Calculated properties

BrI$_{2}$Tl$_{3}$ (space group P$\bar{6}$m2) by MS2 => atomic volume 40.5 Å^3/atom